Relaxed structures from a DFT study of a Ga vacancy near the interface of Al2O3 on As-terminated In0.5Ga0.5As(001)

They can include metastable forms and reference structures, such as a clean host or a free molecule. Learned potentials proposed many of the starting structures, and made any amorphous part.

A periodic cell (Al58As56Ga23H4In24O81, charge -3), relaxed in r2SCAN:
246
Lattice="11.849 0 0 0 11.7451 0 -0.5169 -0.4714 31.2563" pbc="T T T"
As 0.946 0.755 0.22
As 7.943 2.091 0.215
As 4.143 4.715 0.21
As 8.111 7.73 0.245
As 10.632 4.812 0.391
H 5.253 5.731 0.431
As 0.646 6.49 0.481
As 3.478 9.361 0.622
As 9.593 9.694 0.635
In 11.794 2.75 1.584
In 5.785 8.707 1.578
Ga 2.646 11.463 1.613
Ga 8.52 0.001 1.743
In 5.724 2.926 1.687
Ga 2.609 5.712 1.9
Ga 8.994 5.922 1.854
In 11.679 8.594 1.894
As 4.107 1.289 3.02
As 10.076 1.37 3.123
As 7.379 4.405 3.122
As 4.171 7.177 3.196
As 7.253 10.168 3.216
As 1.414 4.113 3.306
As 1.385 10.121 3.306
As 10.124 7.262 3.516
Ga 8.679 2.813 4.605
Ga 2.843 2.709 4.692
In 5.702 5.697 4.718
Ga 2.793 8.628 4.702
In 5.65 11.647 4.671
In 11.581 11.599 4.7
In 11.708 5.629 4.808
Ga 8.645 8.727 4.789
As 1.42 1.28 6.141
As 7.315 1.343 6.104
As 4.167 4.168 6.184
As 10.016 4.202 6.182
As 1.445 7.169 6.19
As 7.277 7.206 6.179
As 4.116 10.132 6.164
As 10.035 10.147 6.223
In 11.668 2.748 7.645
Ga 2.783 5.669 7.635
Ga 8.657 5.72 7.646
Ga 8.662 11.622 7.639
In 5.754 2.737 7.707
In 11.657 8.628 7.679
In 5.7 8.668 7.684
Ga 2.758 11.575 7.669
As 10.054 1.289 9.092
As 1.403 4.238 9.097
As 7.317 4.265 9.139
As 4.126 7.126 9.089
As 10.029 7.158 9.124
As 1.401 10.117 9.127
As 7.317 10.147 9.105
As 4.141 1.268 9.158
In 11.648 -0.154 10.624
Ga 2.769 2.787 10.612
Ga 8.715 2.773 10.571
In 11.613 5.653 10.617
Ga 2.771 8.594 10.565
Ga 8.655 8.658 10.607
In 5.665 5.678 10.66
In 5.759 11.559 10.686
As 1.389 1.344 12.045
As 1.362 7.164 12.001
As 4.19 9.969 12.032
As 7.366 1.37 12.071
As 10.079 4.126 12.097
As 4.095 4.212 12.145
As 7.275 7.173 12.062
As 10.023 10.137 12.059
Ga 2.891 -0.156 13.367
Ga 8.621 5.611 13.45
In 11.598 8.599 13.498
Ga 8.731 -0.068 13.583
Ga 2.597 5.685 13.58
In 5.683 2.657 13.666
In -0.086 2.805 13.729
In 5.737 8.575 13.726
As 1.387 10.19 14.731
As 9.936 7.081 14.856
As 3.94 1.291 14.981
As 7.431 10.19 15.01
As 7.302 4.263 15.074
As 4.033 7.029 15.073
As 10.2 1.261 15.238
As 1.511 4.203 15.224
Ga 2.743 8.82 16.25
In 5.498 11.43 16.331
In 11.55 5.689 16.356
Ga 8.766 8.571 16.436
Ga 8.745 2.854 16.528
In 0.022 11.359 16.674
In 5.65 5.586 16.77
As 6.606 7.937 17.435
As 0.707 7.86 17.466
As 4.178 3.375 17.55
As 7.241 1.353 17.822
As 2.256 0.394 17.924
As 10.648 9.357 17.944
As 3.83 10.175 18.005
H 8.181 0.208 18.108
As 10.024 4.497 18.234
H 1.114 7.548 18.894
Al 5.248 2.022 19.251
Al 3.021 3.845 19.528
O 9.639 -0.273 19.739
O 1.429 4.677 19.734
Al -0.101 3.699 19.825
O 6.889 5.932 19.849
Al 6.907 7.89 19.806
O 0.054 1.895 19.871
Al 8.645 5.752 19.911
O 4.793 0.539 19.999
O 6.909 9.68 20.119
Al 1.653 0.988 20.168
O 8.785 7.516 20.392
Al 10.478 1.012 20.459
O 9.259 2.332 20.51
O 3.844 5.172 20.533
Al 8.348 10.654 20.498
Al 7.57 1.805 20.616
O 6.165 2.913 20.575
Al 5.656 10.94 20.604
O 2.567 2.498 20.709
Al 5.476 5.795 20.866
Al 2.157 5.853 20.998
O 7.207 0.148 21.09
O 5.445 7.573 21.058
O 1.154 -0.081 21.449
O 2.636 7.539 21.413
O 11.224 3.803 21.588
O 8.799 4.982 21.56
O 0.4 6.378 21.604
Al 9.863 8.256 21.639
O -0.291 8.88 21.888
O 9.144 9.876 21.876
Al 9.413 3.367 21.961
Al 4.14 8.386 21.968
O 4.683 10.157 21.957
O 10.523 0.732 22.264
Al 6.048 3.345 22.348
O 7.741 2.503 22.445
Al 2.697 3.094 22.409
O 6.264 5.155 22.393
Al 1.09 7.816 22.424
Al 0.643 10.38 22.436
O 2.046 4.746 22.45
Al 0.27 4.953 22.607
O 4.402 2.804 22.665
Al 7.953 5.917 22.86
O 9.297 7.188 22.977
O 1.919 9.368 23.084
Al 9.73 10.909 23.189
Al 11.452 1.869 23.291
O 1.271 2.48 23.301
O 10.057 2.968 23.636
Al 4.765 11.05 23.556
O 4.134 7.771 23.692
O 5.866 0.777 23.765
O 11.386 10.742 23.854
O 8.45 0.079 23.97
Al 7.435 1.555 23.974
O 3.502 0.566 24.119
O 1.286 7.216 24.12
O 7.107 7.065 24.22
O 6.269 3.139 24.29
O 8.364 4.883 24.331
O -0.378 5.129 24.281
O 6.108 10.027 24.322
Al 4.591 2.043 24.371
O 9.022 9.477 24.519
Al 8.81 7.751 24.599
Al 2.602 8.548 24.569
O 3.219 3.325 24.779
Al 9.979 4.283 24.843
Al 5.414 7.208 24.755
O 3.751 10.007 24.84
Al 7.682 10.501 24.904
O -0.014 1.473 25.002
Al 6.728 4.664 25.043
Al 1.59 2.489 25.174
O 5.156 5.498 25.244
Al -0.113 -0.216 25.386
Al 0.886 5.938 25.353
Al 3.009 -0.245 25.659
O 7.926 1.677 25.792
Al 3.662 4.647 25.838
Al 5.298 9.883 25.948
O 1.352 10.782 25.942
O 2.563 5.953 25.992
O 9.571 7.016 25.951
O 4.952 2.019 26.244
O 0.984 3.822 26.205
O 2.427 1.338 26.31
O 5.326 8.12 26.293
O 2.246 8.479 26.33
O 9.883 3.481 26.414
O 10.342 0.072 26.475
Al 9.546 1.692 26.57
O 7.088 10.305 26.555
Al 6.575 2.371 26.705
O 6.855 4.136 26.711
O 0.332 6.687 26.899
O 4.408 11.148 26.863
Al 10.641 7.553 27.195
O 11.163 9.26 27.262
Al 1.151 9.593 27.334
Al 3.525 2.077 27.501
O 3.516 3.896 27.5
Al 2.176 7.023 27.475
Al 1.138 3.717 27.959
Al 5.233 7.659 28.032
Al 10.63 10.838 27.969
Al 7.673 10.073 28.217
O 9.397 1.97 28.346
Al 9.715 3.743 28.26
Al 6.783 4.87 28.31
O 3.862 6.577 28.288
O 6.911 2.074 28.388
O 6.611 6.605 28.387
O 8.354 8.52 28.393
O 0.463 11.152 28.381
O 1.834 2.179 28.616
O 11.369 4.154 28.65
Al 4.752 11.264 28.618
O 8.491 4.947 28.727
O 1.704 5.34 28.718
O 1.782 8.481 28.663
O 9.048 11.152 28.685
O 10.35 6.809 28.807
O 4.721 9.199 28.768
O 4.458 1.38 28.885
Al 3.641 4.937 29.001
O 6.545 11.23 28.981
Al 8.445 6.899 29.06
Al 8.011 0.855 29.167
O 5.46 4.144 29.215
O 2.982 11.075 29.177
Al 1.554 0.501 29.33
Al -0.07 5.782 29.314
Al 3.078 9.31 29.575
Al 5.688 2.393 29.668
H 9.503 9.432 30.463

A periodic cell (Al58As56Ga23H4In24O81, charge -3), relaxed in r2SCAN:
246
Lattice="11.849 0 0 0 11.7451 0 -0.5169 -0.4714 31.2563" pbc="T T T"
As 0.94 0.763 0.228
As 7.938 2.093 0.215
As 4.139 4.724 0.217
As 8.113 7.743 0.25
As 10.639 4.836 0.392
H 5.249 5.743 0.424
As 0.653 6.512 0.473
As 3.477 9.374 0.633
As 9.596 9.709 0.634
In 11.797 2.769 1.58
In 5.79 8.722 1.574
Ga 2.649 11.482 1.615
Ga 8.523 0.017 1.742
In 5.727 2.943 1.689
Ga 2.61 5.732 1.9
Ga 9 5.942 1.857
In 11.687 8.614 1.888
As 4.111 1.308 3.021
As 10.079 1.39 3.118
As 7.385 4.423 3.12
As 4.177 7.194 3.193
As 7.256 10.186 3.213
As 1.416 4.132 3.305
As 1.39 10.14 3.309
As 10.133 7.286 3.515
Ga 8.687 2.834 4.601
Ga 2.848 2.732 4.689
In 5.71 5.719 4.716
Ga 2.804 8.647 4.698
In 11.588 11.625 4.695
In 5.659 11.669 4.668
In 11.715 5.652 4.806
Ga 8.652 8.752 4.785
As 1.426 1.306 6.138
As 7.325 1.367 6.101
As 4.173 4.192 6.18
As 10.022 4.225 6.177
As 1.455 7.19 6.187
As 7.284 7.232 6.175
As 4.129 10.151 6.16
As 10.042 10.175 6.218
Ga 8.677 -0.092 7.637
In 11.676 2.776 7.643
Ga 2.792 5.692 7.632
Ga 8.666 5.748 7.637
In 5.764 2.763 7.699
In 5.715 8.695 7.688
In 11.669 8.658 7.666
Ga 2.77 11.597 7.655
As 4.151 1.288 9.142
As 10.065 1.321 9.096
As 1.411 4.265 9.098
As 7.326 4.293 9.129
As 4.134 7.154 9.086
As 10.042 7.188 9.109
As 1.411 10.147 9.114
As 7.339 10.178 9.106
In -0.176 -0.119 10.618
Ga 2.78 2.798 10.595
Ga 8.724 2.813 10.57
In 11.622 5.693 10.608
Ga 2.775 8.625 10.554
Ga 8.688 8.693 10.602
In 5.775 -0.15 10.676
In 5.677 5.707 10.65
As 1.361 7.209 11.999
As 7.301 7.205 12.038
As 4.205 9.998 12.01
As 1.408 1.371 12.053
As 7.373 1.411 12.067
As 4.103 4.224 12.117
As 10.089 4.173 12.092
As 10.073 10.161 12.062
Ga 2.913 -0.144 13.362
Ga 8.783 -0.015 13.542
Ga 2.588 5.684 13.529
Ga 8.637 5.665 13.451
In -0.202 8.654 13.555
In 5.694 2.708 13.668
In -0.083 2.847 13.717
In 5.754 8.594 13.685
As 1.467 10.23 14.803
As 9.919 7.154 14.884
As 7.422 10.269 14.928
As 3.947 1.319 14.981
As 4.046 7.011 14.988
As 7.294 4.342 15.077
As 10.198 1.311 15.205
As 1.502 4.26 15.217
In 5.564 -0.193 16.326
Ga 2.857 8.801 16.26
In 11.553 5.765 16.369
Ga 8.77 8.769 16.385
Ga 8.698 2.872 16.494
In 0.105 -0.214 16.704
In 5.512 5.545 16.752
As 0.759 7.932 17.474
As 6.56 7.939 17.479
As 4.159 3.221 17.581
H 8.352 0.265 17.826
As 7.286 1.341 17.836
As 10.697 9.461 17.926
As 4.585 9.627 17.86
As 2.329 0.342 17.951
As 9.999 4.52 18.211
H 1.109 7.598 18.914
Al 2.926 3.975 19.378
O 9.631 -0.275 19.734
Al 4.636 2.021 19.712
O 1.348 4.689 19.744
Al -0.184 3.709 19.829
O 6.887 5.907 19.828
O 0.031 1.918 19.938
Al 8.646 5.717 19.931
Al 6.912 7.853 19.861
O 4.653 0.387 20.133
Al 1.605 0.954 20.105
O 6.939 9.622 20.181
Al 7.47 1.762 20.341
O 8.78 7.49 20.389
Al 10.424 1.029 20.463
O 9.177 2.325 20.49
O 3.792 5.216 20.451
Al 8.344 10.657 20.503
O 2.765 2.492 20.602
O 6.032 2.822 20.604
Al 5.651 10.851 20.62
Al 5.455 5.753 20.835
O 7.169 0.146 21.023
Al 2.119 5.87 21.003
O 5.445 7.525 21.078
O 2.618 7.538 21.437
O 1.149 -0.065 21.451
O 11.165 3.805 21.592
O 8.765 4.958 21.571
O 0.378 6.379 21.622
Al 9.849 8.248 21.645
O -0.305 8.876 21.889
O 9.14 9.873 21.878
Al 9.327 3.315 21.977
Al 4.142 8.338 21.996
O 4.692 10.083 21.991
O 10.493 0.735 22.257
Al 2.706 3.091 22.363
Al 6.052 3.301 22.369
O 2.027 4.726 22.412
O 6.231 5.118 22.37
Al 1.068 7.816 22.449
Al 0.636 10.384 22.429
O 7.715 2.514 22.486
Al 0.24 4.936 22.602
O 4.388 2.777 22.673
Al 7.921 5.893 22.867
O 9.269 7.173 22.972
O 1.889 9.364 23.11
O 1.279 2.471 23.242
Al 9.721 10.911 23.186
Al 11.452 1.869 23.26
O 10.046 2.945 23.642
Al 4.753 11.024 23.563
O 4.113 7.74 23.716
O 5.849 0.757 23.773
O 11.373 10.745 23.847
O 8.433 0.059 23.973
Al 7.421 1.534 23.973
O 3.487 0.545 24.125
O 1.271 7.197 24.135
O 7.085 7.045 24.22
O 6.225 3.123 24.321
O 8.34 4.864 24.339
O -0.392 5.111 24.281
O 6.096 10.007 24.335
Al 4.573 2.024 24.385
O 9.01 9.457 24.525
Al 8.792 7.732 24.599
Al 2.584 8.535 24.584
O 3.211 3.317 24.783
Al 9.962 4.262 24.837
Al 5.399 7.192 24.776
O 3.74 9.988 24.853
Al 7.672 10.481 24.91
O 0.016 1.465 24.962
Al 6.71 4.643 25.062
Al 1.592 2.479 25.154
O 5.146 5.485 25.266
Al -0.111 -0.211 25.375
Al 0.871 5.91 25.365
Al 2.996 -0.26 25.667
O 7.906 1.661 25.795
Al 3.649 4.633 25.85
O 1.338 10.77 25.95
O 2.551 5.941 26.002
O 9.555 6.999 25.95
Al 5.288 9.871 25.959
O 0.977 3.815 26.192
O 2.413 1.328 26.308
O 4.929 1.998 26.26
O 5.319 8.109 26.31
O 2.23 8.466 26.343
O 9.87 3.469 26.415
O 10.349 0.086 26.468
Al 9.519 1.686 26.577
O 7.077 10.299 26.562
Al 6.555 2.354 26.706
O 6.845 4.119 26.727
O 0.314 6.669 26.908
O 4.395 11.134 26.873
Al 10.623 7.543 27.193
O 11.145 9.251 27.258
Al 1.133 9.582 27.342
Al 3.506 2.06 27.51
O 3.497 3.881 27.509
Al 2.162 7.009 27.484
Al 1.129 3.707 27.951
Al 5.221 7.647 28.047
Al 10.617 10.834 27.957
Al 7.66 10.063 28.221
Al 9.703 3.736 28.26
Al 6.772 4.857 28.323
O 3.849 6.566 28.298
O 9.378 1.965 28.353
O 6.891 2.052 28.388
O 6.598 6.592 28.404
O 8.34 8.509 28.395
O 0.446 11.138 28.388
O 1.816 2.166 28.613
O 11.359 4.146 28.644
Al 4.737 11.249 28.628
O 8.48 4.936 28.737
O 1.692 5.329 28.718
O 1.762 8.467 28.674
O 9.035 11.148 28.672
O 10.334 6.801 28.807
O 4.704 9.187 28.78
O 4.438 1.365 28.899
Al 3.627 4.924 29.007
O 6.532 11.214 28.994
Al 8.434 6.891 29.066
Al 7.996 0.845 29.169
O 5.446 4.128 29.221
O 2.962 11.062 29.178
Al 1.537 0.49 29.332
Al -0.082 5.775 29.306
Al 3.059 9.299 29.581
Al 5.674 2.378 29.67
H 9.5 9.445 30.459

A periodic cell (Al58As56Ga23H4In24O81, charge -2, net moment 1 μB), relaxed in r2SCAN:
246
Lattice="11.849 0 0 0 11.7451 0 -0.5169 -0.4714 31.2563" pbc="T T T"
As 8.42 1.943 0.237
As 4.176 4.915 0.229
H 5.353 5.877 0.218
As 0.996 0.761 0.299
As 8.218 7.786 0.284
As 10.957 5.112 0.496
As 0.948 6.822 0.505
As 3.629 9.5 0.642
As 9.778 9.714 0.612
In 5.963 2.921 1.273
In 0.153 2.894 1.558
In 5.973 8.877 1.555
Ga 2.849 11.634 1.618
Ga 8.853 0.08 1.738
Ga 2.823 5.995 1.94
Ga 9.145 6.078 1.903
In 0.025 8.8 1.952
As 4.364 1.503 2.943
As 7.538 4.444 2.971
As 10.345 1.533 3.177
As 4.418 7.404 3.237
As 7.487 10.335 3.204
As 1.639 4.313 3.279
As 1.617 10.318 3.351
As 10.319 7.431 3.541
In 5.895 0.132 4.602
Ga 3.119 2.935 4.626
Ga 8.904 3.005 4.552
In 6.002 5.859 4.617
In 0.028 0.103 4.745
Ga 3.05 8.86 4.724
In 0.1 5.822 4.793
Ga 8.868 8.94 4.786
As 7.548 1.568 6.093
As 4.426 4.424 6.147
As 1.705 1.558 6.158
As 10.228 4.425 6.167
As 1.682 7.394 6.184
As 7.507 7.403 6.163
As 4.382 10.396 6.169
As 10.275 10.392 6.215
Ga 8.926 0.146 7.618
In 0.069 3.02 7.62
Ga 3.052 5.926 7.602
Ga 8.919 5.981 7.62
In 0.074 8.901 7.635
Ga 3.044 0.122 7.651
In 6.036 3.032 7.659
In 5.973 8.921 7.652
As 4.398 1.613 9.135
As 10.312 1.579 9.112
As 1.64 4.54 9.096
As 4.379 7.406 9.082
As 10.292 7.451 9.096
As 1.655 10.419 9.101
As 7.591 10.422 9.1
As 7.605 4.535 9.157
Ga 3.035 8.92 10.507
In 0.076 0.15 10.611
In 6.056 0.192 10.59
Ga 3.018 3.112 10.578
Ga 9.027 3.094 10.613
In 0.016 5.986 10.59
In 5.958 5.987 10.621
Ga 8.976 8.974 10.575
As 4.464 10.359 11.912
As 7.609 7.479 12.014
As 1.551 7.576 11.988
As 1.676 1.656 12.055
As 7.631 1.704 12.086
As 4.351 4.542 12.121
As 10.34 10.445 12.102
As 10.419 4.478 12.186
Ga 3.192 0.15 13.328
Ga 2.941 6.165 13.399
Ga 9.06 0.298 13.541
Ga 8.912 5.973 13.486
In 6.135 9.069 13.484
In 5.931 3.007 13.653
In 0.069 9.007 13.656
In 0.271 3.09 13.792
As 4.296 7.678 14.721
As 1.73 10.657 14.895
As 4.188 1.6 14.96
As 10.186 7.455 14.977
As 7.695 10.611 14.962
As 7.479 4.678 15.053
As 10.403 1.686 15.247
As 1.737 4.912 15.24
In 5.771 0.102 16.31
In 5.604 6.143 16.343
Ga 3.099 9.16 16.284
Ga 9.082 9.154 16.413
Ga 8.827 3.203 16.51
As 3.696 4.299 16.646
In 0.353 0.264 16.74
In -0.182 6.117 16.668
As 6.791 8.208 17.526
As 1.047 8.289 17.561
H 8.418 0.64 17.842
As 7.329 1.686 17.777
As 4.937 9.871 17.893
As 11.011 9.856 18.009
As 2.494 1.262 18.141
As 10.07 4.594 18.25
Al 2.73 3.761 18.798
H 1.446 8.082 19.007
O 1.278 4.367 19.674
O 6.783 5.722 19.673
O 9.397 11.308 19.722
O -0.214 1.699 19.934
Al -0.28 3.482 19.853
Al 8.538 5.573 19.934
Al 6.794 7.673 19.894
Al 1.392 0.848 20.25
O 3.709 4.786 20.231
Al 7.227 1.681 20.264
O 8.642 7.326 20.394
O 6.788 9.382 20.382
Al 10.199 0.842 20.506
O 8.972 2.178 20.474
Al 8.13 10.507 20.536
O 4.273 0.147 20.627
Al 5.407 10.607 20.56
O 5.736 2.655 20.658
Al 5.325 5.466 20.661
O 6.909 0.022 20.798
Al 4.135 1.777 20.941
Al 2.071 5.465 20.938
O 5.276 7.239 20.949
O 2.37 2.046 21.198
O 0.792 11.305 21.236
O 2.548 7.168 21.374
O 0.284 6.113 21.491
O 11 3.618 21.585
O 8.582 4.807 21.562
Al 9.676 8.073 21.676
O 11.385 8.594 21.87
O 9.019 9.726 21.869
Al 9.154 3.163 21.958
Al 4.025 8.033 21.967
O 4.568 9.748 21.993
O 10.255 0.604 22.311
O 6.063 4.975 22.281
Al 0.975 7.545 22.318
Al 5.947 3.195 22.425
Al 0.45 10.105 22.377
O 7.545 2.343 22.477
O 1.851 4.485 22.463
O 4.253 2.551 22.623
Al 0.064 4.772 22.576
Al 2.448 2.874 22.804
Al 7.713 5.755 22.866
O 9.099 6.992 22.978
O 1.773 9.123 22.977
Al 9.553 10.712 23.219
Al 11.099 1.699 23.426
O 0.931 2.222 23.514
Al 4.607 10.784 23.513
O 5.711 0.568 23.745
O 9.795 2.869 23.657
O 3.952 7.498 23.696
O 11.242 10.578 23.81
O 8.269 -0.122 23.978
Al 7.275 1.359 23.981
O 1.117 7.014 24.034
O 3.352 0.348 24.089
O 11.285 4.971 24.25
O 6.905 6.93 24.17
O 6.029 2.967 24.289
O 8.106 4.734 24.336
O 5.953 9.842 24.347
Al 4.473 1.772 24.429
Al 2.422 8.333 24.521
O 8.863 9.285 24.516
Al 8.62 7.559 24.606
O 3.002 3.108 24.672
Al 9.754 4.215 24.849
Al 5.235 6.993 24.769
O 3.568 9.782 24.809
Al 7.525 10.31 24.953
Al 6.539 4.423 25.126
O 11.33 1.296 25.194
Al 1.278 2.267 25.305
O 4.984 5.279 25.257
Al 0.691 5.812 25.296
Al -0.369 11.265 25.418
Al 2.833 11.278 25.631
O 7.771 1.514 25.778
Al 3.456 4.436 25.81
O 2.357 5.74 25.93
O 9.403 6.777 25.926
O 1.154 10.61 25.931
Al 5.133 9.678 25.956
O 2.254 1.138 26.271
O 4.805 1.844 26.259
O 0.76 3.611 26.261
O 5.17 7.912 26.286
O 2.034 8.278 26.283
Al 9.507 1.489 26.434
O 9.683 3.365 26.374
O 10.046 -0.295 26.455
O 6.911 10.108 26.586
Al 6.446 2.136 26.803
O 6.712 3.912 26.768
O 0.155 6.507 26.834
O 4.241 10.968 26.819
Al 10.471 7.32 27.203
O 11.006 9.026 27.268
Al 0.978 9.399 27.337
Al 3.32 1.896 27.513
O 3.307 3.707 27.455
Al 1.962 6.821 27.457
Al 0.918 3.549 28.011
Al 5.057 7.455 28.024
Al 10.417 10.58 27.982
O 9.272 1.755 28.215
Al 9.518 3.543 28.187
O 3.663 6.389 28.209
Al 7.487 9.89 28.262
Al 6.614 4.683 28.359
O 8.207 8.331 28.354
O 0.241 10.967 28.389
O 6.76 1.891 28.504
O 6.442 6.423 28.452
O 1.656 1.988 28.578
Al 4.585 11.092 28.591
O 11.148 3.93 28.689
O 1.492 5.134 28.749
O 1.642 8.303 28.65
O 4.556 9.012 28.713
O 8.875 10.934 28.736
O 8.321 4.73 28.793
O 10.184 6.596 28.82
O 4.281 1.193 28.853
Al 3.437 4.783 28.986
O 6.356 11.05 29.008
O 5.228 3.958 29.139
Al 8.3 6.74 29.096
O 2.783 10.888 29.067
Al 7.954 0.697 29.195
Al 1.374 0.313 29.305
Al -0.361 5.508 29.535
Al 2.934 9.149 29.546
Al 5.446 2.241 29.713
H 9.714 9.403 30.442

A periodic cell (Al58As56Ga23H4In24O81, charge -1), relaxed in r2SCAN:
246
Lattice="11.849 0 0 0 11.7451 0 -0.5169 -0.4714 31.2563" pbc="T T T"
As 7.931 2.064 0.119
H 5.334 5.895 0.234
As 0.966 0.79 0.277
As 4.23 4.849 0.256
As 8.188 7.841 0.269
As 10.954 5.155 0.5
As 0.962 6.852 0.504
As 9.715 9.798 0.615
As 3.578 9.495 0.652
In 0.153 2.933 1.546
In 5.921 8.882 1.561
Ga 2.792 11.635 1.602
Ga 8.642 0.152 1.703
In 5.875 3.143 1.674
Ga 9.149 6.169 1.89
In -0.005 8.847 1.938
Ga 2.806 5.96 1.952
As 4.273 1.499 3.013
As 10.225 1.589 3.062
As 7.577 4.6 3.105
As 4.371 7.409 3.238
As 7.402 10.355 3.21
As 1.595 4.324 3.304
As 1.571 10.358 3.354
As 10.305 7.493 3.548
Ga 8.887 3.038 4.587
In 5.849 0.149 4.654
In -0.077 0.151 4.673
Ga 3.047 2.952 4.685
In 5.941 5.947 4.711
Ga 3.002 8.881 4.724
In 0.066 5.861 4.805
Ga 8.835 8.988 4.792
As 7.517 1.601 6.102
As 1.609 1.564 6.15
As 4.38 4.441 6.173
As 10.211 4.455 6.183
As 1.649 7.422 6.193
As 7.485 7.469 6.198
As 4.329 10.405 6.184
As 10.238 10.44 6.207
Ga 2.978 0.138 7.649
Ga 8.894 0.179 7.634
Ga 3.016 5.955 7.623
Ga 8.887 6.008 7.637
In 0.038 8.94 7.635
In 0.037 3.05 7.654
In 6.004 3.058 7.684
In 5.936 8.967 7.693
As 4.352 1.626 9.123
As 10.279 1.604 9.126
As 1.612 4.568 9.111
As 4.35 7.427 9.095
As 10.266 7.481 9.094
As 1.616 10.44 9.112
As 7.565 10.461 9.117
As 7.576 4.561 9.166
Ga 3.005 8.942 10.518
In 0.046 0.175 10.628
In 6.017 0.224 10.601
Ga 2.993 3.131 10.585
Ga 8.999 3.119 10.628
In -0.014 6.016 10.603
In 5.932 6.012 10.638
Ga 8.951 8.997 10.586
As 4.441 10.376 11.916
As 7.59 7.499 12.02
As 1.528 7.598 11.995
As 1.658 1.674 12.059
As 7.604 1.726 12.09
As 4.331 4.556 12.124
As 10.318 10.46 12.108
As 10.397 4.497 12.189
Ga 3.173 0.166 13.334
Ga 2.921 6.181 13.401
Ga 9.037 0.313 13.544
Ga 8.894 5.99 13.493
In 6.116 9.089 13.492
In 5.913 3.027 13.666
In 0.049 9.026 13.669
In 0.255 3.107 13.797
As 4.283 7.688 14.72
As 1.719 10.669 14.899
As 4.171 1.615 14.964
As 10.172 7.467 14.981
As 7.677 10.627 14.965
As 7.47 4.691 15.059
As 10.393 1.693 15.242
As 1.724 4.926 15.236
In 5.754 0.116 16.319
In 5.593 6.153 16.342
Ga 3.09 9.168 16.287
Ga 9.069 9.167 16.414
Ga 8.823 3.207 16.507
As 3.69 4.305 16.631
In 0.346 0.273 16.744
In -0.189 6.129 16.668
As 6.786 8.213 17.52
As 1.041 8.298 17.559
H 8.416 0.639 17.825
As 7.33 1.69 17.775
As 4.933 9.874 17.895
As 11.002 9.863 18.009
As 2.508 1.258 18.133
As 10.085 4.584 18.24
Al 2.743 3.755 18.79
H 1.438 8.09 19.006
O 1.294 4.358 19.672
O 6.795 5.711 19.663
O 9.405 11.303 19.713
Al -0.262 3.472 19.844
O -0.197 1.689 19.926
Al 8.551 5.562 19.916
Al 6.806 7.663 19.886
Al 1.409 0.838 20.241
O 3.726 4.77 20.23
Al 7.244 1.674 20.259
O 8.656 7.313 20.382
O 6.8 9.373 20.374
Al 10.215 0.832 20.495
O 8.991 2.169 20.466
Al 8.142 10.497 20.526
Al 5.419 10.599 20.549
O 4.285 0.139 20.629
O 5.75 2.646 20.659
Al 5.343 5.451 20.656
O 6.923 0.014 20.793
Al 4.149 1.77 20.936
Al 2.09 5.447 20.939
O 5.295 7.223 20.948
O 2.384 2.031 21.2
O 0.807 11.292 21.221
O 2.567 7.15 21.373
O 8.603 4.795 21.542
O 0.303 6.099 21.497
O 11.023 3.606 21.579
Al 9.696 8.057 21.66
Al 9.18 3.157 21.946
O 11.406 8.58 21.863
O 9.04 9.708 21.852
Al 4.043 8.021 21.959
O 4.585 9.736 21.985
O 10.272 0.591 22.304
O 6.086 4.962 22.281
Al 0.996 7.534 22.312
Al 5.965 3.183 22.424
Al 0.476 10.091 22.361
O 7.567 2.336 22.466
O 1.866 4.464 22.467
O 4.269 2.539 22.627
Al 0.082 4.757 22.576
Al 2.458 2.851 22.805
Al 7.741 5.738 22.845
O 9.116 6.977 22.965
O 1.799 9.114 22.966
Al 9.585 10.696 23.191
Al 11.113 1.683 23.425
O 0.951 2.181 23.533
Al 4.629 10.768 23.5
O 9.825 2.867 23.646
O 5.738 0.554 23.731
O 3.97 7.492 23.692
O 11.267 10.564 23.796
O 8.285 -0.168 23.946
Al 7.318 1.324 23.939
O 1.137 7.018 24.037
O 3.375 0.329 24.085
O 6.928 6.893 24.192
O 6.05 2.962 24.298
O 8.139 4.721 24.314
O 11.324 4.954 24.261
O 5.972 9.816 24.337
Al 4.493 1.752 24.409
Al 2.446 8.329 24.51
O 8.896 9.248 24.513
Al 8.653 7.525 24.603
O 3.013 3.086 24.677
Al 9.779 4.208 24.846
Al 5.249 6.99 24.767
O 3.592 9.769 24.807
Al 7.553 10.27 24.93
Al 6.557 4.456 25.088
O 11.301 1.275 25.202
O 4.984 5.276 25.238
Al 1.322 2.248 25.317
Al 0.709 5.827 25.294
Al -0.357 11.236 25.409
Al 2.857 11.258 25.627
O 7.849 1.522 25.706
Al 3.481 4.416 25.804
O 2.366 5.706 25.944
O 9.45 6.738 25.917
Al 5.158 9.662 25.947
O 1.171 10.587 25.924
O 4.827 1.803 26.232
O 2.282 1.107 26.286
O 0.785 3.55 26.305
O 5.185 7.897 26.296
O 2.066 8.255 26.278
Al 9.576 1.476 26.398
O 9.716 3.361 26.374
O 10.067 -0.335 26.458
O 6.943 10.087 26.569
Al 6.486 2.152 26.661
O 6.722 3.931 26.733
O 4.26 10.936 26.827
O 0.188 6.483 26.86
Al 10.494 7.297 27.208
O 11.034 8.999 27.276
Al 1.004 9.372 27.327
Al 3.376 1.863 27.51
O 3.393 3.677 27.451
Al 1.998 6.804 27.453
Al 0.931 3.496 28.044
Al 5.075 7.43 28.033
Al 10.452 10.559 27.982
O 9.327 1.725 28.206
Al 9.546 3.521 28.174
O 3.691 6.348 28.233
Al 7.525 9.857 28.239
O 6.816 1.824 28.327
Al 6.641 4.655 28.346
O 8.244 8.299 28.328
O 0.276 10.941 28.393
O 6.459 6.394 28.465
O 1.717 1.96 28.599
O 1.672 8.278 28.645
Al 4.619 11.052 28.592
O 11.166 3.9 28.718
O 4.577 8.982 28.739
O 8.907 10.912 28.747
O 8.346 4.705 28.783
O 1.538 5.06 28.79
O 10.204 6.572 28.826
O 4.336 1.16 28.869
Al 3.463 4.722 28.977
O 6.395 11.012 28.99
Al 7.968 0.677 29.099
Al 8.321 6.715 29.087
O 2.817 10.872 29.086
O 5.313 3.875 29.184
Al 1.406 0.291 29.302
Al -0.343 5.485 29.539
Al 5.608 2.141 29.612
Al 2.948 9.131 29.551
H 9.667 9.454 30.448
